Simulation summary

| Compound | Space group | System | Theory | Remark | Result |
|---|---|---|---|---|---|
| cubic Pd3Bi2S2 | I213 | structure optimized with r2SCAN | r2SCAN + spin-orbit coupling | - | ballistic conductance per unit area across the (001) plane 0.201 ×10¹⁵ S/m²; ballistic conductance per unit area across the (110) plane 0.204 ×10¹⁵ S/m²; ballistic conductance per unit area across the (111) plane 0.209 ×10¹⁵ S/m² |
| (B, Gd)-codoped w-AlN with B on 8.33% and Gd on 8.33% of cation sites | - | stress-free, Al40B4Gd4N48 SQS supercell, one configuration | DFT-HSE06 | the same calculation in r2SCAN+rVV10 missed its lab check | ε_xx^∞ (x ⊥ c) 4.53; ε∞ (E ∥ c) 4.61 |
| gas-phase dissociation WO2Et2⁻ → W(O)Et2⁻ (rearranged) + O | - | - | ωB97M-V//ωB97X-D3(BJ) | not checked against measurements | dissociation energy D_0 6.55 eV |
| the gas-phase dissociative electron attachment e⁻ + RuI2(CO)3 → RuI(CO)3 + I⁻ | - | - | ωB97M-V//ωB97X-D3(BJ) | not checked against measurements | thermochemical threshold at 0 K -1.07 eV |